First-principles data

Compound; Symmetry; System; Functional; Ionization energy [eV]
orthorhombic AgInSe2; -; (100)-oriented surface, 7.3 Å film; DFT-r2SCAN; 5.99
monoclinic HfZrO4; #7; (010)-oriented surface, 15.1 Å film; PBE0@PBE; 8.62
rhombohedral BaSiF6; #166; (11-20)-oriented surface, 10.8 Å film; HSEsol+SOC; 10.34
orthorhombic CuPdBiSe3; #19; (001)-oriented surface, 20.0 Å film; TM; 4.95
triclinic Pb2CdS2Se; #1; (010)-oriented surface, 8.4 Å film; optB88-vdW; 4.98
tetragonal K2MgGeS4; #121; (100)-oriented surface, 3.8 Å film; DFT-r2SCAN; 6.11
tetragonal Mg2SeTe; #122; (110)-oriented surface, 13.1 Å film; r2SCAN+D4; 6.20
monoclinic CsBeCl3; #12; (110)-oriented surface, 7.0 Å film; DFT-r2SCAN; 6.71
monoclinic Rb2VF2Cl4; #12; (110)-oriented surface, 5.6 Å film; DFT-r2SCAN; 6.35
Ga2NP; -; thin film exposing the (110) face, about 9 Å thick (on the ordered crystal's own axes), with Sb for the outermost P; DFT (LDA); 5.44
Hf4TiSSe9; -; two-dimensional (2D) nanosheet; DFT-r2SCAN; 5.90
rhombohedral CdCl2; #166; two-dimensional (2D) nanosheet, 3 layers; HSE06@PBE; 8.91